Crystal	Case	Theory	Remark	log10 of the equilibrium fractional coverage of the molecular (non-dissociated) precursor state at 250 °C, ignoring its reactions
amorphous HfO2 surface with an OH density of 6.7 nm⁻²	SiH3Cl adsorbed, cell footprint 1.19 nm², gas pressure set to 10 Pa	transition-state theory on ωB97M-V//r2SCAN+rVV10	not checked against measurements; one patch of a glass that a learned potential made	-7.6